- La3Pt2Cu4 [C2/m]: r²SCAN enthalpy of formation -0.63 eV atom⁻¹
- ordered LaSi0.5Ge0.5 [P2_1/m]: GGA-PBEsol average volume per atom 25.3 Å³ per atom
- SrCl4 [P-1]: MACE-MPA-0 (machine-learned potential) average volume per atom 33.1 Å³ per atom
- Sc4SbTeSe2 [P2/m]: HSE Debye temperature from elastic constants 341.2 K
- Hf2FeIr2CuGa2 [P-4m2], neutral Fe monovacancy, 32-atom supercell: PBEsol+DMFT maximum long-time d-shell magnetic moment in the paramagnetic phase 0.783 Bohr magnetons, maximum short-time (τ = 0) d-shell moment 1.856 Bohr magnetons
- ThRuSi3 [I4mm]: OFR2 (remark: doubtful: it includes the strain energy of another functional's geometry) enthalpy of formation -0.71 eV atom⁻¹
- LaPt2Ga [Pnma]: r2SCAN+SOC electronic DOS in a window of about ±0.4 eV centered on the Fermi energy 0.494 states/eV per atom
- NiAgCu6 [Pm], neutral Ag monovacancy, 32-atom supercell, referenced to the pure elements: GGA-PBEsol defect formation enthalpy ΔH_f 0.71 eV